Simulation summary

At the r2SCAN ΔSCF on r2SCAN+rVV10 geometries level, a surface Cu atom (bonded to 8 Cu, and to B and Cl of the adsorbate; 0.1 Å above the adsorbate-free surface's top heavy atom; one of 2 alike) beside intact adsorbed BCl3 on adsorbate-free Cu(100) (coverage 0.99 × 10¹⁴ cm⁻²) (remark: its lab check passed, but had no case like this) shows a core-level Cu 2p3/2 binding energy (from the Fermi level, calibrated to one measured line) of 932.77 eV, a core-level Cu 2p3/2 binding-energy shift (relative to the substrate's own line) of -0.03 eV, an initial-state part of the Cu 2p3/2 shift (relative to the substrate's own line) of -0.04 eV and a final-state (screening) part of the Cu 2p3/2 shift (relative to the substrate's own line) of 0.01 eV.